Calculated properties

diamond (carbon), V_{C}-H_{i} pair; hybrid DFT (HSE06) (remark: v_C–H_i(-3) may not be converged); E_b for n-type limit, E_F = E_c (isolated defects minus complex): 5.03 eV
monoclinic GaBiCa2O6 (P2_1/c, monoclinic), V_{Ca}; r2SCAN with HSE06 band edges; FWHM at room temperature of the luminescence from electron capture by a centre of charge -1: 0.50 eV